Relaxed structures from a DFT study of the aqueous cleavage of the Si-H bond of Si(OSiH3)2(SiH3)-H (a cluster model of silicon's native oxide) by water (helped by NH3); 3 further explicit waters

They can include metastable forms and fragments. Learned potentials proposed many of the starting structures.

The reactants' complex (21 H, 1 N, 6 O and 4 Si atoms, singlet), relaxed in B3LYP-D4 in a continuum of water:
32
pbc="F F F"
Si 1.008 -3.165 1.057
O 1.247 -1.538 0.821
Si 2.196 -0.492 -0.037
Si 2.977 1.172 1.422
O 1.278 0.157 -1.231
Si 0.717 1.517 -1.981
H 3.275 -1.288 -0.672
O -2.96 2.21 -0.553
N -1.255 -1.817 -1.959
O -1.039 -0.128 1.942
O -1.085 2.552 1.434
O -2.827 -0.572 -0.059
H 1.381 -3.503 2.449
H -0.423 -3.458 0.829
H 1.85 -3.923 0.101
H 3.805 0.55 2.488
H 1.834 1.886 2.048
H 3.808 2.155 0.677
H -0.691 1.286 -2.364
H 1.534 1.776 -3.189
H 0.82 2.669 -1.053
H -1.702 -0.352 1.234
H -2.29 2.421 0.145
H -1.212 -2.83 -1.828
H -0.299 -1.463 -1.877
H -1.547 -1.659 -2.926
H -0.218 2.849 1.119
H -0.218 -0.559 1.645
H -0.966 1.592 1.654
H -3.789 2.593 -0.228
H -2.932 0.367 -0.329
H -2.277 -1.006 -0.78

The products' complex (21 H, 1 N, 6 O and 4 Si atoms, singlet), relaxed in B3LYP-D4 in a continuum of water:
32
pbc="F F F"
Si -2.49 -0.424 1.773
O -1.315 -1.488 1.333
Si 0.035 -1.611 0.378
Si -0.266 -3.471 -1.008
O 1.279 -1.963 1.413
Si 2.611 -1.31 2.123
H 0.94 3.374 -2.319
O 0.645 1.929 1.047
N -1.485 1.116 -1.853
O -1.559 3.22 0.073
O 0.306 -0.259 -0.428
O 2.56 -0.053 -1.859
H -1.93 0.653 2.626
H -3.518 -1.169 2.536
H -3.114 0.187 0.574
H 0.941 -3.717 -1.845
H -0.539 -4.716 -0.236
H -1.415 -3.255 -1.931
H 3.448 -2.421 2.634
H 3.391 -0.515 1.142
H 2.219 -0.433 3.254
H -0.757 2.821 0.5
H 0.568 1.101 0.488
H -1.662 1.947 -1.249
H -2.36 0.603 -2.001
H -0.772 0.497 -1.345
H -1.117 1.419 -2.76
H -2.267 3.12 0.727
H 1.155 2.701 -2.037
H 1.475 2.344 0.773
H 1.723 -0.138 -1.323
H 3.269 -0.091 -1.2

An intermediate (21 H, 1 N, 6 O and 4 Si atoms, singlet), relaxed in B3LYP-D4 in a continuum of water:
32
pbc="F F F"
Si -2.872 -2.085 -0.909
O -1.471 -1.241 -0.822
Si -1.019 -0.049 0.477
Si 0.804 -1.44 1.007
O -0.562 1.176 1.761
Si -1.331 1.516 3.163
H -2.343 -0.26 1.149
O -0.906 1.169 -0.709
N 1.175 0.769 -2.559
O 0.23 -1.885 -2.851
O 1.874 2.269 1.327
O 3.28 1.091 -0.698
H -3.075 -2.948 0.286
H -4.055 -1.188 -1.023
H -2.822 -2.957 -2.11
H 0.295 -2.771 1.456
H 1.708 -0.95 2.088
H 1.667 -1.715 -0.178
H -1.477 0.309 4.022
H -0.535 2.525 3.908
H -2.694 2.067 2.929
H -0.715 2.029 -0.304
H 1.256 1.358 -3.393
H 1.023 -0.227 -2.827
H 3.613 0.239 -0.379
H 0.351 1.05 -1.984
H 0.816 -2.588 -2.533
H -0.374 -1.691 -2.087
H 2.357 2.229 2.166
H 0.988 1.864 1.52
H 2.028 0.859 -1.961
H 2.784 1.476 0.07
